Simulation summary

monoclinic LiFe(SeO4)Cl (P2_1/m)
functional: r2SCAN+U
nearest neighbours (Se–O): 1.63 Å
nearest neighbours (Fe–O): 2.00 Å
nearest neighbours (Li–O): 2.10 Å
nearest neighbours (Fe–Cl): 2.43 Å

V6MoCr5 (Cmmm)
functional: r²SCAN
nearest neighbours (V–Cr): 2.53 Å
nearest neighbours (V–Mo): 2.58 Å

monoclinic MgAl6O10 (Cm)
functional: r²SCAN
nearest neighbours (Al–O): 1.72 Å
nearest neighbours (Mg–O): 1.90 Å

TlGeON (Pca21)
functional: r2SCAN+rVV10
nearest neighbours (Ge–O): 1.73 Å
nearest neighbours (Ge–N): 1.85 Å
nearest neighbours (Tl–O): 2.54 Å

rhombohedral CaPdCuAl (R3m)
functional: r²SCAN
nearest neighbours (Pd–Al): 2.51 Å
nearest neighbours (Cu–Al): 2.53 Å
nearest neighbours (Ca–Cu): 2.89 Å

monoclinic La2CoRhO6 (C2/m)
functional: r2SCAN+U
nearest neighbours (Rh–O): 1.98 Å
nearest neighbours (Co–O): 2.05 Å
nearest neighbours (La–O): 2.35 Å

orthorhombic Pd14CuTe (Amm2)
functional: r²SCAN
nearest neighbours (Pd–Cu): 2.70 Å
nearest neighbours (Pd–Te): 2.70 Å
nearest neighbours (Pd–Pd): 2.72 Å

orthorhombic Mg2FePt5 (Pbam)
functional: r²SCAN
nearest neighbours (Fe–Pt): 2.61 Å
nearest neighbours (Mg–Pt): 2.69 Å

RbSrCl3 (Pm-3m)
functional: r2SCAN+rVV10
nearest neighbours (Sr–Cl): 2.80 Å
nearest neighbours (Rb–Cl): 3.96 Å

Y4MgIr (F-43m)
functional: r²SCAN
nearest neighbours (Y–Ir): 2.82 Å
nearest neighbours (Mg–Mg): 3.07 Å
nearest neighbours (Y–Mg): 3.35 Å

monoclinic Y3Pd2Al4 (C2/m)
functional: r²SCAN
nearest neighbours (Pd–Al): 2.59 Å
nearest neighbours (Y–Al): 2.97 Å
nearest neighbours (Y–Pd): 2.99 Å

trigonal NaCaUBr6 (P-31c)
functional: r2SCAN+U
nearest neighbours (Ca–Br): 2.90 Å
nearest neighbours (U–Br): 2.93 Å
nearest neighbours (Na–Br): 3.04 Å

tetragonal BaAu4Al4 (I4/m)
functional: r²SCAN
nearest neighbours (Au–Al): 2.56 Å
nearest neighbours (Ba–Au): 3.43 Å

orthorhombic PaI5Br (Imm2)
functional: r2SCAN+rVV10
nearest neighbours (Pa–I): 2.88 Å
nearest neighbours (I–I): 2.96 Å
nearest neighbours (Pa–Br): 3.03 Å

Ni6Au2NS (R-3m)
functional: r²SCAN
nearest neighbours (Ni–N): 1.86 Å
nearest neighbours (Ni–S): 2.09 Å
nearest neighbours (Ni–Au): 2.74 Å

Ag2Sn3Se6 (C2/m)
functional: r²SCAN
nearest neighbours (Sn–Se): 2.78 Å
nearest neighbours (Ag–Se): 2.79 Å

tetragonal Fr3Hg2Cl7 (I4/mmm)
functional: r2SCAN+rVV10
nearest neighbours (Hg–Cl): 2.60 Å
nearest neighbours (Fr–Cl): 3.52 Å

HoRh4B4 (P42/nmc)
functional: r²SCAN
nearest neighbours (B–B): 1.80 Å
nearest neighbours (Rh–B): 2.19 Å
nearest neighbours (Ho–Rh): 2.93 Å

tetragonal Ba2PdAu4Sn3 (P-4m2)
functional: r²SCAN
nearest neighbours (Au–Sn): 2.73 Å
nearest neighbours (Pd–Au): 2.77 Å
nearest neighbours (Ba–Pd): 3.59 Å

triclinic C6H6BiCl4N3 (P-1)
functional: r2SCAN+rVV10
nearest neighbours (N–H): 1.02 Å
nearest neighbours (C–H): 1.08 Å
nearest neighbours (N–N): 1.31 Å
nearest neighbours (C–N): 1.36 Å
nearest neighbours (H–Cl): 2.26 Å
nearest neighbours (Bi–Cl): 2.53 Å

Rh3PdPt12 (P4/mmm)
functional: r²SCAN
nearest neighbours (Pt–Pt): 2.76 Å
nearest neighbours (Rh–Pt): 2.76 Å
nearest neighbours (Pd–Pt): 2.77 Å

monoclinic AcNp2O8 (C2/m)
functional: r²SCAN
nearest neighbours (Np–O): 1.85 Å
nearest neighbours (Ac–O): 2.43 Å

cubic Rh2TiAl (Fm-3m)
functional: r²SCAN
nearest neighbours (Rh–Al): 2.63 Å
nearest neighbours (Rh–Ti): 2.63 Å

monoclinic Al(SH)S (Pm)
functional: r2SCAN+rVV10
nearest neighbours (H–S): 1.39 Å
nearest neighbours (Al–S): 2.22 Å

orthorhombic CsSrPdF6 (Imma)
functional: r²SCAN
nearest neighbours (Pd–F): 1.96 Å
nearest neighbours (Sr–F): 2.35 Å
nearest neighbours (Cs–F): 2.91 Å

orthorhombic RbEuHgSe3 (Cmcm)
functional: r2SCAN+rVV10
nearest neighbours (Hg–Se): 2.60 Å
nearest neighbours (Eu–Se): 2.96 Å
nearest neighbours (Rb–Se): 3.42 Å

monoclinic MnV2(PO4)3 (C2/c)
functional: r2SCAN+U
nearest neighbours (P–O): 1.52 Å
nearest neighbours (V–O): 1.89 Å
nearest neighbours (Mn–O): 2.22 Å

orthorhombic NaMn2O4 (Pnma)
functional: r2SCAN+U
nearest neighbours (Mn–O): 1.88 Å
nearest neighbours (Na–O): 2.34 Å

orthorhombic La2ScRhPd2Sn3 (Amm2)
functional: r²SCAN
nearest neighbours (Rh–Sn): 2.73 Å
nearest neighbours (Pd–Sn): 2.78 Å
nearest neighbours (Sc–Rh): 2.86 Å
nearest neighbours (La–Pd): 3.08 Å

orthorhombic Mn3Rh4Cu (Pmmm)
functional: r²SCAN
nearest neighbours (Mn–Rh): 2.58 Å
nearest neighbours (Rh–Cu): 2.59 Å

CuSeO3 (C2/m)
functional: r2SCAN+rVV10
nearest neighbours (Se–O): 1.70 Å
nearest neighbours (Cu–O): 1.92 Å

monoclinic BaNd2Mo4O16 (C2/c)
functional: r²SCAN
nearest neighbours (Mo–O): 1.71 Å
nearest neighbours (Nd–O): 2.39 Å
nearest neighbours (Ba–O): 2.71 Å